Compound & System & Functional & Remark & Isotropic La-139 hyperfine coupling constant of the atom with the largest spin density, charge state +1 [MHz] \\
\hline
O vacancy decorated with 2 H atoms near the amorphous La2O3/amorphous SiO2 interface & in the amorphous La2O3, 0.5 Å away from interface 1 & DFT-HSE06 & one site in one model; this method missed its lab check & 911.3 \\